Simulation summary

Task: estimate the ωB97M-V/SMD//B3LYP-D4 with 12 explicit outer waters result for the acid dissociation [Pd(C5H7O2)(H2O)2]⁺ ⇌ [Pd(C5H7O2)(OH)(H2O)] + H⁺ in water (ligand, in any protonation state: acetylacetonate) (remark: this method missed its lab check; the method's mean absolute error on like measurements is 1.6 log units).
Answer: −log₁₀ Ka (T = 25 °C) 7.5 and standard Gibbs free energy of reaction at 25 °C 42.6 kJ mol⁻¹

Task: estimate the r2SCAN-D4/SMD//B3LYP-D4 with 12 explicit outer waters result for the acid dissociation [Ce(C2H6O7P2)(H2O)6]⁺ ⇌ [Ce(C2H5O7P2)(H2O)6] + H⁺ in water (ligand, in any protonation state: 1-hydroxyethane-1,1-diphosphonate) (remark: the same calculation in ωB97M-V/SMD missed its lab check; the method's mean absolute error on like measurements is 2.6 log units; Ce's f orbital was held fixed, which can move it by several kJ/mol).
Answer: −log₁₀ Ka (T = 25 °C) 4.1

Q: What does ωB97M-V/SMD//B3LYP-D4 with 12 explicit outer waters plus a DLPNO-CCSD(T) correction found without them give for the reaction of [Ru(C2H7NO)(H2O)4]²⁺ with H2O in water to give [Ru(C2H7NO)(OH)(H2O)4]⁺ and H⁺ (ligand, in any protonation state: ethanolamine) (remark: the same calculation in ωB97M-V/SMD missed its lab check; the method's mean absolute error on like measurements is 1.9 log units)?
A: The −log₁₀ Ka (T = 25 °C) is 11.5.

Task: estimate the DLPNO-CCSD(T)/CBS//B3LYP-D4 plus ωB97M-V/SMD solvation with no outer waters and a literature proton hydration energy result for the deprotonation of [Cd(C2O4)(H2O)4] in water to give [Cd(C2O4)(OH)(H2O)2]⁻, H2O and H⁺ (ligand, in any protonation state: oxalate) (remark: the same calculation in ωB97M-V/SMD missed its lab check; the method's mean absolute error on like measurements is 4.4 log units).
Answer: −log₁₀ Ka (T = 25 °C) 10.7

Q: What does ωB97M-V/SMD//B3LYP-D4 with no outer waters and a literature proton hydration energy give for the aqueous equilibrium [Bi(HSO4)(H2O)7]²⁺ ⇌ [Bi(SO4)(H2O)6]⁺ + H2O + H⁺ (ligand, in any protonation state: sulfate) (remark: this method missed its lab check; the method's mean absolute error on like measurements is 4.1 log units)?
A: The −log₁₀ Ka (T = 25 °C) is -6.8 and the standard Gibbs free energy of reaction at 25 °C is -38.6 kJ mol⁻¹.

Q: What does ωB97M-V/SMD//B3LYP-D4 with no outer waters and a literature proton hydration energy give for the acid dissociation [Pd(C2H4NO2)(H2O)2]⁺ ⇌ [Pd(C2H4NO2)(OH)(H2O)] + H⁺ in water (ligand, in any protonation state: glycinate) (remark: this method missed its lab check; the method's mean absolute error on like measurements is 4.1 log units; a structure keeps a stray imaginary mode)?
A: The −log₁₀ Ka (T = 25 °C) is 3.6 and the standard Gibbs free energy of reaction at 25 °C is 20.3 kJ mol⁻¹.

Task: estimate the LC-ωPBE-D3(BJ)/SMD//B3LYP-D4 with no outer waters and a literature proton hydration energy result for the reaction [Ce(C4H5O6)(H2O)6]³⁺ ⇌ [Ce(C4H4O6)(H2O)6]²⁺ + H⁺ in aqueous solution (ligand, in any protonation state: L-tartrate) (remark: the same calculation in ωB97M-V/SMD missed its lab check; the method's mean absolute error on like measurements is 4.1 log units).
Answer: −log₁₀ Ka (T = 25 °C) -2.9

Q: What does ωB97M-V/SMD//B3LYP-D4 with 12 explicit outer waters give for the deprotonation of [Ag(C2H3O2)(H2O)2] in water to give [Ag(C2H3O2)(OH)]⁻, H2O and H⁺ (ligand, in any protonation state: acetate) (remark: this method missed its lab check; the method's mean absolute error on like measurements is 1.6 log units)?
A: The −log₁₀ Ka (T = 25 °C) is 12.4 and the standard Gibbs free energy of reaction at 25 °C is 70.7 kJ mol⁻¹.

Task: estimate the ωB97M-V/SMD//B3LYP-D4 with 12 explicit outer waters result for [VO2(C4H6O6)(H2O)3]⁺ = [VO(C4H4O6)(OH)(H2O)2] + H2O + H⁺ (aqueous) (ligand, in any protonation state: L-tartrate) (remark: this method missed its lab check; the method's mean absolute error on like measurements is 1.6 log units).
Answer: −log₁₀ Ka (T = 25 °C) -3.6 and standard Gibbs free energy of reaction at 25 °C -20.6 kJ mol⁻¹

Task: estimate the PBE0-D3(BJ)/SMD//B3LYP-D4 with 12 explicit outer waters result for aqueous [Ag(C2O4)(H2O)2]⁻ ⇌ [Ag(C2O4)(OH)]²⁻ + H2O + H⁺ (ligand, in any protonation state: oxalate) (remark: the same calculation in ωB97M-V/SMD missed its lab check; the method's mean absolute error on like measurements is 2.2 log units).
Answer: −log₁₀ Ka (T = 25 °C) 8.0

Q: What does ωB97M-V/SMD//B3LYP-D4 with 12 explicit outer waters give for aqueous dissociation ([Cr(C2H7O7P2)(H2O)5]^2+ = [Cr(C2H6O7P2)(H2O)4]^+ + H2O + H^+) (ligand, in any protonation state: 1-hydroxyethane-1,1-diphosphonate) (remark: this method missed its lab check; the method's mean absolute error on like measurements is 1.6 log units)?
A: The −log₁₀ Ka (T = 25 °C) is -2.7 and the standard Gibbs free energy of reaction at 25 °C is -15.3 kJ mol⁻¹.

Task: estimate the PBE0-D3(BJ)/SMD//B3LYP-D4 with 12 explicit outer waters result for the aqueous equilibrium [Ta(C6H4O2)2(OH)(H2O)2] ⇌ [Ta(C6H4O2)2(OH)2]⁻ + H2O + H⁺ (ligand, in any protonation state: catecholate) (remark: the same calculation in ωB97M-V/SMD missed its lab check; the method's mean absolute error on like measurements is 2.2 log units).
Answer: −log₁₀ Ka (T = 25 °C) -1.2